Within HISS, V_O with 2 added F near the a-SiO2/a-InGaZnO4 interface (at a depth of 6.3 Å in amorphous InGaZnO4 from interface 2) (remark: one site in one model; an unsure charge correction; a lower structure may be missing; its depth differs with its charge; not checked against measurements) is found to have a total binding energy with respect to 2 isolated F atoms (positive = stable), Fermi level at the a-InGaZnO4 valence band edge of 2.54 eV, an energy required to remove 2 F as free atoms, with E_F at the mid-gap of amorphous InGaZnO4 of 6.09 eV and a −ΔE for the capture of 2 free F atoms, E_F at the CBM of a-InGaZnO4 of 9.64 eV.